CH4 adsorbate on a free graphene layer, molecular adsorption, coverage 0.77 nm⁻²
functional: r2SCAN+rVV10
minimum nonbonded C(ads)···C(surf) distance: 3.34 Å
largest C-H bond length change upon adsorption: 0.002 Å